First-principles data

1. AlCOY (space group P6$_{3}$mc): AFQMC on the volume (with the RPA's size correction and r2SCAN's curve) bulk modulus by AFQMC 164.7 GPa, volume by AFQMC 13.39 Å³ per atom
2. In$_{3}$Ir$_{2}$Sc$_{3}$(10$\bar{1}$0) surface (space group P$\bar{6}$2m): DFT (r2SCAN) work function 3.92 eV
3. Bi$_{4}$Hg$_{3}$Sb$_{2}$(010) surface (space group C2/m): r2SCAN+rVV10 surface energy 0.37 J/m2
4. Al$_{2}$Si$_{4}$Ta$_{3}$(001) surface (space group Fddd): DFT (r2SCAN) work function 4.02 eV
5. B$_{3}$Ni$_{5}$ (space group I4/mcm): DFT (r2SCAN) formation energy -0.25 eV/atom
6. HfO$_{6}$Sn$_{2}$ (space group P4$_{2}$/mnm): DFT (r2SCAN) volume 12.3 Å³/atom
7. MgGeN2 (space group I-42d): DFT (r2SCAN) formation energy -0.71 eV/atom
8. CN$_{2}$Ti$_{6}$ (space group C2/m): DFT (r2SCAN) formation energy -1.20 eV/atom
9. H$_{6}$HfNi$_{2}$Ti (space group Amm2): DFT (r2SCAN) volume 7.2 Å³/atom
10. Na2OsO4 (space group P-62m): r2SCAN+rVV10 volume 11.5 Å³/atom
11. Ca$_{3}$Hf$_{4}$O$_{12}$Sr(10$\bar{1}$) surface (space group Pm): DFT (r2SCAN) surface energy 1.37 J/m2
12. Cs$_{2}$Pd$_{2}$RhSe$_{4}$ (space group Fmmm): hybrid DFT (HSE06) computed least direct gap 1.57 eV, density 5.50 g/cm³, energy above competing phases 23 meV/atom
13. stannite Ag$_{2}$CdGeSe$_{4}$ (space group I$\bar{4}$2m): r2SCAN+rVV10 density 5.72 g/cm³, energy above competing phases 21 meV/atom, cohesive energy 3.15 eV/atom
14. Cu2CdSiTe2S2 (space group Fmm2): hybrid DFT (HSE06) computed least direct gap 1.26 eV, computed band gap with spin-orbit coupling 1.14 eV
15. F$_{7}$LiO$_{5}$V$_{4}$ (space group P1): r2SCAN+U bulk modulus 53 GPa
16. Al$_{5}$Hf$_{2}$Ni$_{3}$(151) surface (space group Cmc2$_{1}$), treated as non-magnetic: DFT (r2SCAN) surface energy 2.09 J/m2